Calculated properties

formula	space group	system	functional	remark	specific surface energy [J m⁻²]
Cu2Te3	C2/m	(113) surface	r²SCAN+rVV10	-	0.37
ThRhSb	F-43m, no. 216	(100) face	r2SCAN	may be polar	1.23
Fe6Ga2B	Fm-3m	(211) surface	r2SCAN	-	1.88
HfVGe	I4/mmm, no. 139	(114) face	r2SCAN	-	2.20